DFT results

r2SCAN with HSE06 band edges gives C_O in tetragonal arsenic pentoxide (site 8b at 0.02 0.76 0.67, in equilibrium with the phases into which the crystal would decompose) (remark: further charges may be stable) an energy of formation for net charge 0 with the electron chemical potential at the VBM of 4.67 eV, an energy of formation for net charge -1 with the electron chemical potential at the VBM of 7.99 eV and an energy of formation for net charge -2 with the electron chemical potential at the VBM of 10.86 eV.
r2SCAN with HSE06 band edges predicts that Cl on O's site in B-type Sc2O3 [C2/m] (site 2a at 0 0 0, in the growth that favours it most) (remark: further charges may be stable) has an energy of formation for net charge +1 with the electron chemical potential at the VBM of -2.33 eV.